Computed values

r²SCAN predicts that magnesite (MgCO3) [R-3c] has a total (electronic + ionic) dielectric constant of 6.5. Experimentally, it has a static permittivity of 8.1 (298 K). r²SCAN predicts that delafossite AgInO2 [R-3m] has a total (electronic + ionic) dielectric constant of 8.5. r²SCAN+U and HSE06 gives orthorhombic FeMg14CaO16 [Pmmm] a total (electronic + ionic) dielectric constant of 11.3. r²SCAN and r²SCAN+rVV10 gives tetragonal WOCl4 [I4] a total (electronic + ionic) dielectric constant of 6.0. r²SCAN and PBEsol+U predicts that Pr2Fe2O3Se2 [I4/mmm] has a total (electronic + ionic) dielectric constant of 22.2. r²SCAN and r²SCAN+rVV10 predicts that hexagonal Sr3Ba3As4P2 [P-62m] has a total (electronic + ionic) dielectric constant of 12.5. r²SCAN and r²SCAN+rVV10 predicts that Sb2S3 [C2/m] has a total (electronic + ionic) dielectric constant of 38.7. Experiment gives Sb2S3 (stibnite, Pnma) a static permittivity of 180 (along c, 298 K, at 1 kHz). r²SCAN and PBEsol gives orthorhombic ScGdS3 [Pnma] a total (electronic + ionic) dielectric constant of 22.3. r²SCAN predicts that tetragonal NbBaO2N [P4mm] has a total (electronic + ionic) dielectric constant of 35.8. r²SCAN+U and HSE06 predicts that rhombohedral MnCa4F10 [R-3m] has a total (electronic + ionic) dielectric constant of 8.7. r²SCAN gives orthorhombic BiLaO3 [Pnma] a total (electronic + ionic) dielectric constant of 27.5. r²SCAN predicts that tetragonal Be4Te3Se [P-4m2] has a total (electronic + ionic) dielectric constant of 8.2.